Calculated properties

We ran SevenNet-l3i5 (machine-learned potential) on CaMn2As2 (P-3m1) (ε_biax = +3% in the (0001) plane, all other strains zero) (remark: not the ground state) and found that its strain energy is 12.84 meV/atom and its ⟨σ_∥⟩ (tension positive) is 3.113 GPa.

We ran LDA on Ga2SiTe (I-42d) (under uniaxial strain of +1% in the [001] direction) and found that its calculated band gap is 0.71 eV.

We ran r²SCAN on NiPb4 (Fmmm) and found that its cell length a is 6.506 Å, its b-axis lattice constant is 6.514 Å, its unit cell dimension c is 12.98 Å, its ρ is 10.72 g cm⁻³, its mean distance to the closest neighbouring atom is 2.814 Å and its average bond length from Pb to its 8 closest atoms is 3.142 Å.

We ran DD-r²SCANH on Ag2AlBSe4 (I-4) and found that its calculated band gap is 2.53 eV.

When ScTiW4 (F-43m) is calculated with BEEF-vdW, the VRH Poisson's ratio is 0.324, the longitudinal sound speed in the polycrystalline material is 4.875 km/s, the polycrystalline shear wave velocity is 2.490 km/s and the Debye temperature (elastic) is 316.8 K.

When Hf5AlN4 (I4/m) (at p = 6 GPa) is calculated with HSE06, the calculated band gap is 0.00 eV.

We ran HSE06 on CaHgAs (P-1) and found that its calculated band gap is 0.61 eV.

When TiPtAg (P4/nmm) is calculated with r²SCAN, the near-Fermi-level density of states (DOS, window half-width ≈ 0.2 eV) is 0.415 states/eV per atom, the unscreened plasma energy averaged over polarisation directions is 3.818 eV, the Drude plasma frequency for light polarized in the basal plane is 4.137 eV, the Drude plasma frequency for light polarized along c is 3.085 eV, the bulk resistivity × MFP, directional mean is 16.48 10⁻¹⁶ Ω m² and the basal-plane resistivity scaling figure of merit (ρ_0λ) is 14.30 10⁻¹⁶ Ω m².

When ZnIn3PTe2Se2 (P1) is calculated with LDA (remark: doubtful: it includes the strain energy of another functional's geometry), the enthalpy of formation is -0.39 eV per atom.

When AgIn2Sb (Cm) is calculated with BEEF-vdW (remark: doubtful), the mean Fermi velocity ⟨v_F⟩ is 7.391 10⁵ m/s.

When La3YNi4 (Cm) is calculated with PBEsol, the cell volume per atom is 21.0 Å3/atom.

When CdTlGaSe2Te2 (C2) is calculated with PBEsol, the cell volume per atom is 30.7 Å3/atom.